Task: estimate the MS0 result for As2Mo (space group C2/m).
Answer: DOS within ~0.4 eV of E_F 0.358 states/eV per atom

Task: estimate the DFT (PBEsol) result for C7Ge (space group Cm).
Answer: harmonic mean of the directional hole effective masses 0.553 m_e and alloy formation energy referenced to the P63/mmc phases of germanium and carbon 669.9 meV atom⁻¹